Simulation summary

r²SCAN+rVV10 predicts that TiNbCu2Ga4 (I4/mmm) has a mean atomic volume of 14.3 Å3/atom.
r²SCAN+rVV10 predicts that NaSH (Cmc21) has a mean atomic volume of 16.9 Å3/atom.
r²SCAN+rVV10 gives ZrSnSe4 (P2/m) a mean atomic volume of 26.1 Å3/atom.
r2SCAN gives Th4Sb3 (I-43d) a mean atomic volume of 30.9 Å3/atom.